Task: estimate the r2SCAN+rVV10 result for the reaction Zr-O-H* + Sn(NMe2)4 → Zr-O-Sn(NMe2)3* + HNMe2 (next cycle's ligand exchange; following O-H* + ZrCl4 → O-ZrCl3* + HCl and then O-ZrCl3* + H2O → O-ZrCl2(OH)* + HCl and then O-ZrCl2(OH)* + H2O → O-ZrCl(OH)2* + HCl and then O-ZrCl(OH)2* + H2O → O-Zr(OH)3* + HCl; the grafted Zr is bonded to one O and one OH of the surface) on α-cristobalite SiO2(101) at a hydroxyl coverage of 4.9 nm⁻² (one OH per silanol Si) (computational cell spanning 1.63 nm^2) (remark: not checked against measurements).
Answer: adsorption energy before reaction (negative if bound) -1.69 eV, reaction energy (from the separated reactants to the separated products) -1.20 eV, reaction energy (from the separated reactants to the separated products, at the best site found) -1.38 eV, reaction energy (from the separated reactants to the adsorbed products, before desorption) -2.40 eV and desorption energy of the gaseous product 1.20 eV

Q: What does PBEsol on r2SCAN geometries give for an In_C center in titanium carbide (TiC) (space group Fm-3m) (remark: not checked against measurements)?
A: The solution energy (against bulk In and diamond) is 5.98 eV.

Task: estimate the LAK on r2SCAN geometries result for a Ga atom (neighbours O at 1.86, 1.94, 1.98 and 2.03 Å; H at 1.86 Å; nearest metal Zn at 2.88 Å; 1.86 Å from the defect) with the most spin in its sphere at an O vacancy holding two H (charge +1; as H2; the missing O was bonded to 2 Ga and 2 Zn; nearest metals Ga at 2.2 Å, Ga at 2.3 Å, Zn at 2.3 Å, Zn at 2.4 Å and Zn at 3.4 Å) in amorphous GaZnO_x (Ga/Zn = 2/1) (remark: a learned potential made the glass; this form is never the stable one in HSE06).
Answer: net s spin on the atom (in its PAW sphere) 0.065 electrons, net p spin on the atom (in its PAW sphere) 0.057 electrons and net d spin on the atom (in its PAW sphere) 0.017 electrons

Task: estimate the G0W0@ωB97X-D3(BJ)//ωB97X-D3(BJ) result for gaseous CoCp(CO)(NCMe) (name: (acetonitrile)(carbonyl)(cyclopentadienyl)cobalt) (remark: not checked against measurements; a ground state's spin is unsure).
Answer: binding energy of occupied level 7 (counted from the highest, with levels of like energy grouped) 12.6 eV, binding energy of occupied level 8 (counted from the highest, with levels of like energy grouped) 13.2 eV, binding energy of occupied level 9 (counted from the highest, with levels of like energy grouped) 13.2 eV, binding energy of occupied level 10 (counted from the highest, with levels of like energy grouped) 13.5 eV, binding energy of occupied level 11 (counted from the highest, with levels of like energy grouped) 14.2 eV and binding energy of occupied level 12 (counted from the highest, with levels of like energy grouped) 14.4 eV

Q: What does PBEsol on r2SCAN+rVV10 geometries give for a shorted thin-film capacitor of wurtzite-structured Al0.75Y0.25N(0001) with C-terminated TaC(111) as top and bottom electrodes (single-domain film of 8 cation layers, zigzag-chain ordering of the minority cation, abrupt interfaces, rocksalt TaC coherently strained to the film) (remark: not checked against measurements; the electrode is strained by up to 6.2%)?
A: The out-of-plane electric field in the film (negative if it opposes the polarization) is 4.6 MV/cm.

Task: estimate the rev-vdW-DF2 result for MoO2Br2(a) → MoOBr2(a) + O(a) on Si-terminated t-MoSi2(112) predosed to a coverage of 19.4 Mo atoms/nm² (periodic surface cell of 1.24 square nanometres) (remark: the barrier may be far too high, as the path may not begin at the reactant's lowest pose).
Answer: Mo-O distance in the transition state (breaking bond) 2.71 Å, magnitude of the transition state's imaginary frequency (rigid slab) 145 cm-1, net Bader charge on the adsorbate in the transition state -2.17 e and zero-point correction to the forward barrier -0.03 eV

Q: What does collision-limit rate theory on CCSD(T)//ωB97X-D3(BJ) give for the gas-phase reaction ScClF2 + HF → ScF3 + HCl (remark: the same calculation in ωB97M-V missed its lab check on rates; no saddle was found, and the real rate may be far lower)?
A: The log10 of an upper bound on the rate constant in cm³ molecule⁻¹ s⁻¹ (100 °C, high-pressure limit) is -9.3, the log10 of an upper bound on the rate constant in cm³ molecule⁻¹ s⁻¹ (200 °C, high-pressure limit) is -9.3, the log10 of an upper bound on the rate constant in cm³ molecule⁻¹ s⁻¹ (300 °C, high-pressure limit) is -9.3 and the log10 of an upper bound on the rate constant in cm³ molecule⁻¹ s⁻¹ (400 °C, high-pressure limit) is -9.3.

Q: What does LAK on r2SCAN geometries give for an O atom (bonded to 2 In and 1 Ga; 2.95 Å from the defect) at an O vacancy holding one H (charge +1; as H on metal; the missing O was bonded to 3 Ga; nearest metals Ga at 1.7 Å, Ga at 2.0 Å, Ga at 2.3 Å, Ga at 3.3 Å and In at 3.5 Å) in amorphous InGaO_x (In/Ga = 1/1) (remark: such values missed their lab check; a learned potential made the glass)?
A: The quadrupole coupling C_Q of ¹⁷O is 6.22 MHz.